DFT results

- Ge [P4_2/mnm, no. 136], (100) facet, H-passivated thin film, t = 11.2 Å: PBEsol electron affinity χ 3.53 eV
- MgZn2SSe2 [P3m1, no. 156], (11-20) facet, 4.0 Å thick film: PBEsol electron affinity χ 3.38 eV
- Ga2SeS [R3m], sheet, 3 layers: r2SCAN+D3(BJ) (remark: doubtful) electron affinity χ 3.57 eV
- ordered GeS1.5Se0.5, two-dimensional (2D) nanosheet: HSE06 electron affinity χ 5.55 eV